{"formula": "W6CoPtNi4", "sg": "No. 38", "case": "under biaxial strain of -4.5% in the (100) plane, other dimensions fixed", "xc": "SevenNet-0 (machine-learned potential)", "E(ε) − E(0) [meV/atom]": 120.9, "⟨σ∥⟩ (tension positive) [GPa]": -34.34}
{"formula": "corundum-type In2S3", "case": "uniaxially strained by +1.5% along [0001]", "xc": "PET-OMat-S (machine-learned potential)", "E(ε) − E(0) [meV/atom]": 1.220, "uniaxial stress σ (positive in tension) [GPa]": 1.154}
{"formula": "In2Al4As3P3", "sg": "No. 156", "case": "(0001) biaxial strain, ε = -0.75%", "xc": "PET-OMAD-S (machine-learned potential)", "E(ε) − E(0) [meV/atom]": 1.190, "⟨σ∥⟩ (tension positive) [GPa]": -1.102}
{"formula": "La4SnSe3", "sg": "No. 139", "case": "uniaxially strained by -0.75% along [110]", "xc": "PET-OMat-S (machine-learned potential)", "E(ε) − E(0) [meV/atom]": 0.310, "uniaxial stress σ (positive in tension) [GPa]": -0.440}
{"formula": "Nb2MoO8", "sg": "Cmm2", "case": "-3.6% uniaxial strain along [010]", "xc": "DFT-PBEsol", "E(ε) − E(0) [meV/atom]": 16.05, "uniaxial stress σ (positive in tension) [GPa]": -9.886}
{"formula": "Hf2Zr2Se7Te", "sg": "No. 6", "case": "uniaxially strained by +1.5% along [100], zero transverse strain", "xc": "BEEF-vdW", "E(ε) − E(0) [meV/atom]": 1.758, "uniaxial stress σ (positive in tension) [GPa]": 1.351}
{"formula": "Bi2YInO6", "sg": "No. 7", "case": "(001) biaxial strain, ε = -1.2%", "xc": "DFT-PBEsol", "E(ε) − E(0) [meV/atom]": 2.519, "⟨σ∥⟩ (tension positive) [GPa]": -2.210}
{"formula": "Ag3Sn", "sg": "No. 194", "case": "(10-10) biaxial strain, ε = -1.6%", "xc": "DFT-PBEsol", "E(ε) − E(0) [meV/atom]": 3.594, "⟨σ∥⟩ (tension positive) [GPa]": -2.125}
{"formula": "Cu2CdSnTe4", "sg": "No. 121", "case": "uniaxially strained by +3% along [100]", "xc": "DFT-r2SCAN", "E(ε) − E(0) [meV/atom]": 3.005, "uniaxial stress σ (positive in tension) [GPa]": 1.120}
{"formula": "HfZr4N5", "sg": "No. 139", "case": "(001) biaxial strain, ε = +2.4%", "xc": "PET-MAD-S 1.6 (machine-learned potential)", "E(ε) − E(0) [meV/atom]": 21.16, "⟨σ∥⟩ (tension positive) [GPa]": 11.06}
{"formula": "HfNi2Si2", "sg": "No. 139", "case": "uniaxially strained by -1% along [110]", "xc": "PET-OMAD-S (machine-learned potential)", "E(ε) − E(0) [meV/atom]": 0.788, "uniaxial stress σ (positive in tension) [GPa]": -1.969}
{"formula": "SnPt3Se8", "sg": "No. 12", "case": "strained +1.12% in shear between [010] and [100]", "xc": "r2SCAN+D3(BJ)", "E(ε) − E(0) [meV/atom]": 0.115, "tangential stress [GPa]": 0.142}
{"formula": "In4SiS4", "sg": "Cc", "case": "-1% uniaxial strain along [010]", "xc": "SevenNet-l3i5 (machine-learned potential)", "E(ε) − E(0) [meV/atom]": 0.108, "uniaxial stress σ (positive in tension) [GPa]": -0.131}
{"formula": "PtSn4", "sg": "No. 68", "case": "uniaxially strained by +0.5% along [100]", "xc": "PET-OMat-S (machine-learned potential)", "E(ε) − E(0) [meV/atom]": 0.119, "uniaxial stress σ (positive in tension) [GPa]": 0.312}
{"formula": "SiO2", "sg": "No. 230", "case": "under biaxial strain of +1.5% in the (111) plane, other dimensions fixed", "xc": "non-SCC DFTB (tight binding)", "E(ε) − E(0) [meV/atom]": 5.105, "⟨σ∥⟩ (tension positive) [GPa]": 3.256}
{"formula": "CdHg3S4", "sg": "No. 215", "case": "(110) biaxial strain, ε = -3%", "xc": "MACE-MPA-0+D3(BJ) (machine-learned potential)", "E(ε) − E(0) [meV/atom]": 10.66, "⟨σ∥⟩ (tension positive) [GPa]": -2.144}
{"formula": "SrMg3PbN4", "sg": "No. 8", "case": "uniaxially strained by +3% along [001], zero transverse strain", "xc": "DFT-PBEsol", "E(ε) − E(0) [meV/atom]": 5.743, "uniaxial stress σ (positive in tension) [GPa]": 4.244}
{"formula": "PtAg3Cu4", "sg": "No. 25", "case": "(100) biaxial strain, ε = +1%", "xc": "MACE-MPA-0 (machine-learned potential)", "E(ε) − E(0) [meV/atom]": 0.925, "⟨σ∥⟩ (tension positive) [GPa]": 0.961}
{"formula": "Ca2H3Br", "sg": "No. 164", "case": "uniaxially strained by +1.6% along [0001]", "xc": "DFT-PBEsol", "E(ε) − E(0) [meV/atom]": 0.926, "uniaxial stress σ (positive in tension) [GPa]": 1.279}
{"formula": "NbMo2CrN2", "sg": "No. 99", "case": "(001) biaxial strain, ε = +2%", "xc": "DFT-PBEsol", "E(ε) − E(0) [meV/atom]": 13.82, "⟨σ∥⟩ (tension positive) [GPa]": 9.469}
{"formula": "87R-SiC", "case": "(11-20) biaxial strain, ε = -1.2%", "xc": "DFT-r2SCAN", "E(ε) − E(0) [meV/atom]": 5.428, "⟨σ∥⟩ (tension positive) [GPa]": -7.126}
{"formula": "SrCd2As2", "sg": "No. 164", "case": "uniaxially strained by +1.6% along [0001]", "xc": "DFT-r2SCAN", "E(ε) − E(0) [meV/atom]": 1.312, "uniaxial stress σ (positive in tension) [GPa]": 1.179}
{"formula": "Sb2Te3", "sg": "P-3m1", "case": "+3% uniaxial strain along [1-100]", "xc": "CHGNet 0.3.0+D3(BJ) (machine-learned potential)", "E(ε) − E(0) [meV/atom]": 0.566, "uniaxial stress σ (positive in tension) [GPa]": 0.198}
{"formula": "HfWMn4", "sg": "F-43m", "case": "+1.5% uniaxial strain along [111]", "xc": "DFT-PBEsol", "E(ε) − E(0) [meV/atom]": 2.512, "uniaxial stress σ (positive in tension) [GPa]": 4.179}